{"compound": "abstraction reaction AlH(CH₃)₂ + CF₃ → Al(CH₃)₂ + CHF₃ in the gas phase", "method": "ωB97X-D3(BJ)", "R_Al–H (reacting bond in reactant 1) [Å]": 1.59, "Mayer bond order of the first reactant's reacting aluminum–hydrogen bond": 0.94, "Hirshfeld stockholder charge of the first reactant's aluminum atom [e]": 0.55}